| Compound | Symmetry | System | Theory | Remark | Result |
|---|---|---|---|---|---|
| ordered Mg0.5Cd0.5Zn2P2 | C2/m, #12 | - | HSE06 hybrid DFT | - | theoretical lowest direct bandgap 0.926 eV |
| Cd3HgTe4 | R3m | - | DFT (PBEsol) | - | atomic volume 34.3 Å³ per atom |
| rock-salt YTe | Fm-3m | - | AM05 | - | DOS near EF (about ±0.2 eV) 0.600 states/eV per atom; Fermi velocity averaged over the Fermi surface 7.616 10⁵ m/s |
| YSn2 | Cmcm, #63 | - | LAK | - | theoretical energy band gap 0.00 eV |
| CaCuO2 | Cmmm, #65 | ε_biax = +1.5% in the (010) plane | HISS | - | atomic volume 11.9 Å³ per atom |
| MgY5Mn3Ni3 | Imm2, #44 | - | DFT (PBEsol) | - | theoretical energy band gap 0.00 eV |
| Mg2CoCuN2 | Pmmm, #47 | - | vdW-DF2 | - | total magnetic moment per atom 0.00 μB per atom |
| K5LiSbAs | R3m | - | HSE06 hybrid DFT | doubtful | harmonic mean of the directional hole effective masses 1.201 m₀ |
| LuSbO4 | I41/amd | - | HSE06 hybrid DFT | - | theoretical lowest direct bandgap 4.193 eV; median optical excitation energy 10.78 eV |
| CaIrO3-type MgGeO3 | - | ε_biax = +1% in the (001) plane | LAK | doubtful | harmonic mean of the directional hole effective masses 1.603 m₀ |
| C18H12N4 | P-1, #2 | pressurized to 1.5 GPa | SCC-DFTB+LJ (tight binding) | - | theoretical lowest direct bandgap 1.832 eV |
| β-SrGeP2O8 | - | - | r2SCAN meta-GGA | - | lattice parameter a 7.852 angstrom; length of lattice vector b 5.089 angstrom; length of lattice vector c 7.353 angstrom; D_calc 3.970 g/cm³; mean distance to the closest neighbouring atom 1.642 angstrom; angle between the a and c axes of the conventional cell 94.32 degrees |